According to DFT (PBEsol), InBP2 (R3m) has a length of lattice vector a of 3.626 Å, a length of lattice vector c of 18.79 Å, a density of 4.367 g/cm^3, an average distance from each atom to its closest neighbor of 2.117 Å, a minimum distance from B to its nearest neighbors of 1.933 Å and a longest B–X distance (X = first-shell neighbor) of 2.174 Å.
According to DFT (PBE), ScBiAl2O6 (R3) has a length of lattice vector a of 5.276 Å, a length of lattice vector c of 13.41 Å, a density of 6.224 g/cm^3 and an average distance from each atom to its closest neighbor of 1.975 Å.